{"formula": "Co2Fe(001) surface", "sg": "I4/mmm, #139", "case": "21.3 Å film", "xc": "LDA", "density of states N(E) averaged over approximately EF ± 0.2 eV [states/eV per atom]": 1.323, "degree of spin polarisation around EF [%]": -33.16, "largest on-site spin moment [μB]": 2.336}
{"formula": "F6Li2Pt(001) surface", "sg": "P4_2/mnm, #136", "case": "13.7 Å film", "xc": "PBEsol", "calculated energy band gap [eV]": 2.3}